Computed values

Ca2CdPBi in Cmc21 by MACE-MPA-0 (machine-learned potential) => arithmetic mean of the Voigt and Reuss shear moduli 20.58 GPa, aggregate Young's modulus Y (VRH) 52.92 GPa, Hill-averaged Poisson ratio 0.286, speed of sound (longitudinal, polycrystalline) 3.623 km s⁻¹, S-wave velocity of the polycrystalline material 1.984 km s⁻¹, Debye temperature from elastic constants 218.3 K
TiV2S4Se2 in P3m1 by r²SCAN+rVV10 => magnetization M 0.2 μB/atom
SC16 gallium arsenide by r²SCAN => bulk modulus 67 GPa; vs experiment: GaAs (F-43m): bulk modulus = 75.3 GPa (293 K)
zinc blende aluminum arsenide by SCAN => directional harmonic mean hole mass ⟨1/m_h*⟩⁻¹ 0.260 mₑ
Zn4ZrHf in Immm by MACE-MPA-0 (machine-learned potential) => lowest zone-centre optic mode frequency (negative when imaginary) 33.83 cm⁻¹
CoIr2Nb in P4/mmm by GGA-PBEsol => Debye temperature from elastic constants 470.0 K
CaAg2Cl4 in C2/m, on the lattice of Ag2CaBr4 by r²SCAN => Debye temperature from elastic constants 144.4 K
LaZnSi2 in P21/m, +0.75% uniaxial strain along [100] by BEEF-vdW => average volume per atom 20 Å3/atom